Simulation summary

We ran r2SCAN on wurtsalt ZnZrN2 in P3m1 and found that its electronic dielectric permittivity εel (r2SCAN meta-GGA) is 7.91.

When vanadium substituting for Ge in perovskite strontium germanate is calculated with r²SCAN, against HSE06's band edges, the donor depth below Ec is 0.11 eV and the energy separation between the deepest defect level and the nearest band edge is 0.11 eV.

When trigonal Rh2Sn2Ti in No. 164 is calculated with r2SCAN, the V/N is 18 Å³ per atom.

We ran r2SCAN on the (001) surface of orthorhombic Ga6O14Ra5 in No. 36 (remark: may be polar) and found that its surface formation energy is 0.9 J m-2.